With DFT-r2SCAN, we obtain for orthorhombic La₂ZnSi (Imm2, #44) a permittivity at 633 nm (ε1) of -2.5 and a permittivity at 633 nm (ε2) of 26.
With DFT-r2SCAN, we obtain for tetragonal LaCr₂C₂ (I4/mmm, #139) a permittivity at 633 nm (ε1) of -4.8 and a permittivity at 633 nm (ε2) of 19.
Calculations on tetragonal Pt₇AlSi₂ (I4/mmm, #139) with DFT-r2SCAN yield a permittivity at 633 nm (ε1) of -0.31 and a permittivity at 633 nm (ε2) of 26.
With DFT-r2SCAN, we obtain for tetragonal Zr₄MnIr₃ (I4/mmm, #139) a permittivity at 633 nm (ε1) of -5.2 and a permittivity at 633 nm (ε2) of 19.
With DFT-r2SCAN, we obtain for tetragonal Ti₅Mn (P4/mmm, #123) a permittivity at 633 nm (ε1) of 5.9 and a permittivity at 633 nm (ε2) of 20.
Calculations on monoclinic Au₅Sn₆ (C2/m, #12) with DFT-r2SCAN yield a permittivity at 633 nm (ε1) of -23 and a permittivity at 633 nm (ε2) of 24.
With DFT-r2SCAN, we obtain for trigonal Y₃ZrAl₈ (P3m1, #156) a permittivity at 633 nm (ε1) of 4.6 and a permittivity at 633 nm (ε2) of 27.
Calculations on Zr6Ge2B (P-62m) with DFT-r2SCAN yield a permittivity at 633 nm (ε1) of -3.6 and a permittivity at 633 nm (ε2) of 26.